- MgY<sub>3</sub>N, (10-10) slab, about 8 Å thick ({211} on the underlying cubic axes), with Lu for the outermost Y: DFT-HSE06 theoretical energy gap 0.00 eV
- (101)-oriented tetragonal Mg<sub>4</sub>Pt<sub>5</sub>Al surface (P4/mmm, #123), 8.6 Å film: DFT (LDA) theoretical energy gap 0.00 eV
- monoclinic Hf<sub>5</sub>SSe<sub>9</sub> (Cm, #8): HSEsol theoretical energy gap 1.10 eV
- (100)-oriented triclinic AuAsTe surface (P-1, #2), 11.8 Å film: DFT-HSE06 theoretical energy gap 0.00 eV